Calculated properties

B2 In1 Nb4 P1 (P-6m2, No. 187) by optB88-vdW → calculated band gap 0.00 eV
TiP-type zirconium monoarsenide, at 2.5 GPa by DFT-HSE06 → density of states within about 0.2 eV of the Fermi level 0.237 states/eV per atom